Simulation summary

| Formula | Symmetry | System | Functional | B0 [GPa] |
|---|---|---|---|---|
| HfV4Mo | Cmmm, No. 65 | at the lattice parameters of TiV4Mo | GGA-PBEsol | 227 |
| NaCaInF6 | P3, No. 143 | - | PET-MAD-S 1.6 (machine-learned potential) | 95 |